surface reaction C2H5(a) → CH3(a) + CH2(a) on (Sc,Si)-terminated ScSi(010) in the c < a < b axis convention
functional: harmonic transition-state theory on RPBE//rev-vdW-DF2
remark: the program warned about an electronic state
log10 of the backward rate constant in s⁻¹ (300 °C, per site at unit coverages): 0.0

*HCOOH → *COOH + *H on Mo(110) predosed with oxygen to 10.7 atoms nm⁻², 1.12 nm² cell
functional: r2SCAN+rVV10//rev-vdW-DF2
remark: the same calculation in rev-vdW-DF2 missed its lab check on clean surfaces' barriers; the layer has a lower arrangement that the search missed; the barrier may be far too high, as the path may not begin at the reactant's lowest pose; counts from the reactant's rearranged layer; the top may be too high, as its layer is in a higher form than the reactant's
energy of the transition state less that on the clean surface, both relative to the gas: 0.91 eV